DFT results

compound & space group & functional & remark & ΔH_mix relative to RhIn (Pm-3m) and RhMg (Pm-3m) [meV/atom] \\
\hline
InMg2Rh3 & P-3m1 & WC & doubtful: it includes the strain energy of another functional's geometry & -80.55 \\